CsNb3O6 (space group R-3) by r²SCAN+rVV10 -> shear modulus 39 GPa, Young's modulus 102 GPa
Sc2SeS (space group R-3m) by DFT (r2SCAN) -> volume 19 Å³ per atom
CaBe2As2 (01-11) (space group P-3m1) by DFT (r2SCAN) -> ionization potential 3.9 eV
TiRu2O6 (space group Cmmm) by DFT (r2SCAN) -> volume 11 Å³ per atom